## bulk LaF3 (P-3c1), etch reaction LaF3(s) + Htfac(g) → LaF2(tfac)(g) + HF(g) (tfac = trifluoroacetylacetonate)
RPBE//r2SCAN+rVV10 results
remark: only r2SCAN+rVV10 has a lab check's verdict
overall reaction energy, normalized per atom removed: 2.15 eV